Computed values

1. HfNb5C4 in C2/m: r²SCAN computed energy band gap 0.00 eV
2. tetragonal Mn(NH₂)₂ in P4₂/nmc, no. 137: HSE06 computed energy band gap 3.41 eV
3. Sc2Be2C2S in P63/mmc: r²SCAN computed energy band gap 0.71 eV
4. orthorhombic Ra₂SiO₄ in Pnma, no. 62: HSE06 computed energy band gap 5.73 eV
5. corundum-type Mg₄Nb₂O₉: HSE06 computed energy band gap 5.27 eV
6. tetragonal Li₂InGaSe₄ in I4̄, no. 82: DD-r²SCANH with spin-orbit coupling computed energy band gap 3.34 eV
7. monoclinic Na₅LiB₆O₁₂ in C2, no. 5: HSE06 computed energy band gap 8.39 eV
8. cubic Ba₂AuAs in Fm3̄m, no. 225: r²SCAN computed energy band gap 0.83 eV
9. orthorhombic HgB₃H₂ in Fmmm, no. 69: HSE06 computed energy band gap 0.00 eV
10. monoclinic Tl₂HgCd₃Te₅ in Cm, no. 8: r²SCAN+rVV10 computed energy band gap 1.06 eV
11. rhombohedral B₆S in R3̄m, no. 166: r²SCAN+rVV10 computed energy band gap 1.41 eV
12. monoclinic ZrNSe in P2₁/m, no. 11: HSE06 computed energy band gap 1.13 eV